Computed values

crystal & space group & method & largest magnetic moment from the spin density integrated over an atomic sphere [Bohr magnetons] \\
\hline
Li5FeBr8 & Cmmm & r2SCAN+U & 4.03 \\